{"formula": "non-crystalline InGaZnO4 formed by cooling at 270 kelvin per picosecond", "case": "O atom (bonded to 2 In and 1 Zn; 3.64 Å from the defect) at interstitial H (charge -1; as a hydroxyl; nearest metals Ga at 2.5 Å, Zn at 2.6 Å, Ga at 2.6 Å, In at 2.8 Å and Ga at 3.0 Å)", "xc": "LAK on r²SCAN geometries", "remark": "such values missed their lab check; a learned potential made the glass; metals trap two of the electrons, and in HSE06 such forms are almost never as stable as charge +1; includes a lasting rearrangement of the glass; the sign means little, as η is near 1", "¹⁷O quadrupolar coupling constant C_Q [MHz]": -4.84}